Computed values

VMo3 in Immm was studied in DFT-r2SCAN, where its electron-phonon resistivity at 300 K equals 4.9 uOhm cm.

VCoGe in P63/mmc (-2.4% biaxial strain in the (0001) plane) was studied in DFT (LDA), where its E_strained − E_unstrained equals 20.23 meV per atom and its direction-averaged in-plane stress σip (positive for tension) equals -11.54 GPa.

Within DFT-PBEsol, Ba3B2Sn3O12 in P-62m is found to have an average volume per atom of 13.8 Å^3/atom.

2H-YCuO2 in P6_3/mmc (ε_[0001] = +0.8%, uniaxial) was studied in r²SCAN+D3(BJ)-ATM, where its E_strained − E_unstrained equals 0.677 meV per atom and its tension-positive uniaxial stress equals 1.794 GPa.

CoRuAu2 in I-4m2 was studied in LDA (VWN), where its magnetization M equals 0.80 Bohr magnetons per atom.

Within PET-OMAD-S (machine-learned potential), Pd8CuAu in Cmmm is found to have an average volume per atom of 14.5 Å^3/atom.

Within LDA (VWN), ordered Mo0.5W0.5Fe4 in Cmmm is found to have a magnetization M of 1.70 Bohr magnetons per atom.

PbZn4S2Se3 in R3m (on the lattice of HgZn4S2Se3) was studied in DFT-HSE06, where its ⟨dNN⟩ equals 2.406 angstrom and its mean distance between the lead site and the 4 closest atoms equals 2.778 angstrom.

CsPd2H in Fd-3m was studied in DFT-HSE06, where its calculated minimum direct band gap equals 2.070 eV.

HfRu2In in Fm-3m was studied in DFT-PBEsol (remark: without LO-TO splitting), where its ω_max(Γ) equals 192 cm-1.

Within DFT-HSE06, Ir2Cu in I4/mmm is found to have an average volume per atom of 13.5 Å^3/atom.

Within DFT-PBEsol, Mg4NbO5 in I4/m is found to have a heat of formation of -2.30 eV per atom.

Within DFT-HSE06, V5Pd in Cmmm (at 1.5 GPa) is found to have an average volume per atom of 13.2 Å^3/atom.

Within DFT-HSE06, Cu4TiTeS3 in Cm is found to have a theoretical density of 5.039 g/cm³, a ⟨dNN⟩ of 2.336 angstrom, a unit cell dimension a of 8.007 angstrom, a cell length b of 7.827 angstrom, a unit-cell parameter c of 6.744 angstrom and a β angle of the conventional unit cell of 124.9 °.

Within LAK, In2AlPSb2 in Cm (remark: doubtful: it includes the strain energy of another functional's geometry) is found to have a heat of formation of -0.34 eV per atom.

Cs3KH4O4 in P1 was studied in DD-RSH-CAM, where its calculated bandgap equals 7.73 eV.